Simulation summary

Task: estimate the r2SCAN result for Ta2Si in I4/mcm (-2.4% biaxial strain in the (110) plane).
Answer: N(E) within ~0.2 eV of EF 0.478 states/eV per atom, strain energy per atom 27.26 meV per atom and mean in-plane stress (negative in compression) -11.86 GPa

Task: estimate the HSE06 result for trigonal Hf4Al2CB in P-3m1.
Answer: N(E) within ~0.2 eV of EF 0.327 states/eV per atom

Task: estimate the OFR2 result for tetragonal Ti3ReNi2 in P4/mmm.
Answer: N(E) within ~0.2 eV of EF 1.051 states/eV per atom

Task: estimate the PBEsol result for CaZnAgSi2 in I-4m2.
Answer: N(E) within ~0.2 eV of EF 0.202 states/eV per atom, isotropic shear modulus μ (Hill approximation) 50.10 GPa, Young's modulus (Voigt–Reuss–Hill average) 125.5 GPa, elastic stiffness constant C11 148.3 GPa, elastic stiffness constant C12 37.70 GPa and elastic stiffness constant C13 55.19 GPa